Computed values

MgLuAlO4 in R3m, (11-20) surface, 8.4 Å film / r²SCAN+D3(BJ) / conduction band minimum below the vacuum level 1.7 eV
CsSnFBr2(010) surface in P21/m, No. 11, 8.7 Å slab / DFT (PBEsol) (remark: doubtful: the cells may differ in a second way, such as a distortion that only some of them made, so their differences needn't come from the stated change) / conduction band minimum below the vacuum level 2.6 eV
SrAg2GeS4(001) surface in I222, No. 23, 3.8 Å slab / optB88-vdW / conduction band minimum below the vacuum level 4.0 eV
sodium mercury tin selenide Na2HgSnSe4 in I-4, No. 82, (100) face, 6.7 Å slab / DFT (PBEsol) / conduction band minimum below the vacuum level 3.8 eV
Ga2GeSe(110) surface in I-42d, No. 122, 6.1 Å slab / HSE06 hybrid DFT / conduction band minimum below the vacuum level 4.4 eV
AgIn2SbTe2 in Cmc21, (110) surface, 13.7 Å film / r²SCAN+D4 / conduction band minimum below the vacuum level 4.0 eV
Ga3AlPAs3(11-20) surface in P3m1, No. 156, 9.9 Å slab / r²SCAN+D4 / conduction band minimum below the vacuum level 3.8 eV
BaBiS2F(100) surface in P4/nmm, No. 129, 10.5 Å slab / DFT-LDA / conduction band minimum below the vacuum level 4.7 eV
wolframite-type ScNbO4(110) surface, 11.0 Å slab / DFT-LDA / conduction band minimum below the vacuum level 4.1 eV
gold aluminum sulfide AuAlS2 in P42/m, No. 84, (101) face, 8.3 Å slab / HSE06 hybrid DFT / conduction band minimum below the vacuum level 3.3 eV
CdSn2O2Br2 in C2/m, sheet, 2 layers / HSE06 hybrid DFT / conduction band minimum below the vacuum level 3.3 eV
potassium gold iodide K5AuI4 in I4/mmm, No. 139, (100) face, 9.8 Å slab / HSE06 hybrid DFT / conduction band minimum below the vacuum level 1.8 eV
Ba2MgF6 in P-3m1, (10-10) surface, 9.9 Å film / vdW-DF2 (remark: doubtful: the result may have an error that comes from the set-up or the analysis) / conduction band minimum below the vacuum level 1.9 eV
orthorhombic BeSiN2(010) surface, 5.7 Å slab / rSCAN / conduction band minimum below the vacuum level 2.3 eV
CaZnPH in P63mc, (11-20) surface, 9.9 Å film / HISS / conduction band minimum below the vacuum level 2.5 eV
SrTeO4, (100) film, about 8 Å thick, with Se for the outermost O / HSE06 hybrid DFT / conduction band minimum below the vacuum level 4.6 eV
platinum bismuth antimonide PtBiSb in P213, No. 198, (001) face, 6.6 Å slab / HSE06 hybrid DFT / conduction band minimum below the vacuum level 4.4 eV
Sr2AlGeAs(010) surface in P21/m, No. 11, 12.8 Å slab / r2SCAN meta-GGA / conduction band minimum below the vacuum level 2.8 eV
magnesium beryllium zinc sulfide MgBe2Zn2S5 in R3m, No. 160, (11-20) face, 3.7 Å slab / DFT (PBEsol) / conduction band minimum below the vacuum level 3.2 eV
pyrite-type SiN2(110) surface, 7.9 Å slab / DFT (PBEsol) / conduction band minimum below the vacuum level 5.1 eV
Hg2Zn2S3Se(010) surface in Cm, No. 8, 10.0 Å slab / DFT (PBEsol) / conduction band minimum below the vacuum level 4.5 eV
rubidium palladium hydride Rb2PdH2 in I4/mmm, No. 139, (001) face, 19.0 Å slab / DFT-LDA / conduction band minimum below the vacuum level 1.2 eV
cadmium mercury zinc sulfide Cd2Hg2ZnS5 in Cm, No. 8, (010) face, 4.1 Å slab / SOGGA / conduction band minimum below the vacuum level 3.9 eV
cubic CsK2Sb(110) surface, 12.1 Å slab / SCAN+rVV10 / conduction band minimum below the vacuum level 2.0 eV; vs lab value: CsK2Sb (cubic, Fm-3m): electron affinity 1.1 eV (p-type photocathode)